DFT results

r2SCAN+rVV10 with HSE06 band edges run on hexagonal Cr2AlC (0001)/stannite Cu2CdGeTe4 (110) interface (remark: this method failed a lab check: a barrier's change between two metals on one substrate) finished: barrier height ΦBn = 0.10 eV, barrier height ΦBp = 0.42 eV
r2SCAN with HSE06 band edges run on HfC on SiGe(110) (remark: this method failed its lab check) finished: barrier height ΦBn = 0.53 eV, barrier height ΦBp = 0.50 eV
r2SCAN+rVV10 with HSE06 band edges run on P6/mmm ThNi2(0001) on Pca21 HfO2(100) (remark: this method failed a lab check: a barrier's change between two metals on one substrate) finished: barrier height ΦBn = 1.12 eV, barrier height ΦBp = 4.92 eV
r2SCAN+rVV10 with HSE06 band edges run on cubic YPt3 (110)/pyrochlore Gd2Ti2O7 (110) interface (remark: this method failed a lab check: a barrier's change between two metals on one substrate; 4f levels left out) finished: barrier height ΦBn = 0.69 eV, barrier height ΦBp = 3.80 eV
r2SCAN with HSE06 band edges run on TaN on BP(110) (remark: this method failed a lab check: a barrier's change between two contacts on one III–V crystal; this method failed a lab check: a barrier's change between two nitrides or other such compounds on Si or Ge) finished: barrier height ΦBn = 1.58 eV, barrier height ΦBp = 0.37 eV
r2SCAN with HSE06 band edges run on InAlP2 (110)–PtSi interface (remark: this method failed a lab check: a barrier's change between two contacts on one III–V crystal; this method failed a lab check: a barrier's change between two nitrides or other such compounds on Si or Ge) finished: barrier height ΦBn = 1.12 eV, barrier height ΦBp = 1.11 eV
r2SCAN+rVV10 with HSE06 band edges run on hexagonal Zr5Al3C (10-10)/cubic AlAs (110) interface (remark: this method failed a lab check: a barrier's change between two metals on one substrate) finished: barrier height ΦBn = 0.55 eV, barrier height ΦBp = 1.43 eV
r2SCAN with HSE06 band edges run on AlSb (110)–In interface (remark: this method failed a lab check: a barrier's change between two contacts on one III–V crystal; this method failed a lab check: a barrier's change between two nitrides or other such compounds on Si or Ge) finished: barrier height ΦBn = 1.16 eV, barrier height ΦBp = 0.41 eV